With DD-PBE0, we obtain for Cl occupying the oxygen site in amorphous 3:1:1 In-Ga-Zn oxide (at an O site originally bonded to In at 2.06 Å, In at 2.06 Å, In at 2.17 Å, Fermi level at the conduction band minimum, against ½Cl2 and ½O2) (remark: a learned potential made the glass; not checked against measurements; one site in one model) a defect formation energy, q = +1 of 1.09 eV. Calculations on BHOC(CH3)(CHC(CH3)(O)) adsorbed on the Rh(100) surface with optB88-vdW//rev-vdW-DF2 (remark: the same calculation in rev-vdW-DF2 missed its lab check; a bond is so stretched that an adsorbate may be little more than its pieces; some starts fell apart, so it may be short-lived) yield an E_form using BH3, H2O, CH4 and H2 gases as references of 1.65 eV. With HISS, we obtain for F_O in amorphous Ga-Zn oxide (Ga:Zn = 1:1) (at an O site originally bonded to Ga at 1.86 Å, Ga at 1.87 Å, Zn at 1.93 Å, Fermi level at the conduction band minimum, against ½F2 and ½O2) (remark: a learned potential made the glass; not checked against measurements; one site in one model) a defect formation energy, q = +1 of -0.28 eV. With r²SCAN, we obtain for Ge on Si's site near the interface of pseudomorphic Si0.75Ge0.25 on Si(001) (0.7 Å into the Si from interface 1, at a site bonded to 4 Si, Fermi level at the VBM of Si0.75Ge0.25, against Ge and Si) (remark: one site in one model; not checked against measurements) a formation energy (q = 0) of 0.03 eV.